Simulation summary

formula  symmetry  case  method  RPBE ΔE_ads(*H) [eV]
CaLuNi  Pmmn  (001) surface plane  RPBE  -0.50
AsCaNi  P-6m2  (10-11) surface plane  RPBE  -0.52